Calculated properties

CsNa2BO3 [Pmmn], (100) surface, 11.7 Å film | HSE06@PBE | calculated E_g 3.82 eV